Calculated properties

Compound & Symmetry & System & Theory & Result \\
\hline
BaFeCoP$_2$ & I-4m2 & neutral Fe-on-Co antisite (Fe$_{Co}$), 25-atom host supercell & vdW-DF2 & density of states within about 0.4 eV of the Fermi level 0.611 states/eV per atom \\
Mg4IrRhGe2 & P-6m2 & Al substituting for Ge (next to 3 Ir), 1 in 8 & HSE06 & density of states within about 0.4 eV of the Fermi level 0.274 states/eV per atom \\
Y4NiPd2PtAs4 & Pm & - & PBEsol & density of states within about 0.4 eV of the Fermi level 0.354 states/eV per atom; energy of mixing from Y2NiPdAs2 and Y2PdPtAs2 in the Pmc21 structure 5.696 meV/atom \\
Zr$_2$Rh$_3$Si & R-3m & neutral interstitial N atom (N$_{i}$), 24-atom host supercell & WC & density of states within about 0.4 eV of the Fermi level 0.605 states/eV per atom \\